DFT (r2SCAN) run on La2Sb (100) surface (I4/mmm), 6.9 Å film finished: work function φ = 2.74 eV
DFT (LDA) run on Cs2InCrI5Cl (I4mm) (remark: not the ground state) finished: total magnetic moment per atom = 0.30 Bohr magnetons per atom